| Compound | Symmetry | Method | Calculated energy difference ΔE (absorption onset minus band gap) [eV] | Optical absorption edge at 10 μm⁻¹ (direct transitions only) [eV] | Direct contribution to the absorption coefficient at 589 nm [per μm] | Ideal solar cell efficiency for a 0.5 μm thick absorber with direct absorption only [%] |
|---|---|---|---|---|---|---|
| BaSi7P10 | P1 | r2SCAN shifted to the HSE06 gap | 0.31 | 2.59 | 4.1 | 22.9 |
| Tl4CePu3S8 | R-3m | r2SCAN+rVV10 shifted to the HSE06 gap | 0.13 | 3.15 | 0.00 | 10.5 |
| Nb2Te9 | P-1 | r2SCAN+rVV10 shifted to the HSE06 gap | 0.10 | 1.41 | 29 | 27.6 |
| Pd2As2O7 | C2/m | r2SCAN shifted to the HSE06 gap | 0.29 | 3.14 | 0.00 | 5.7 |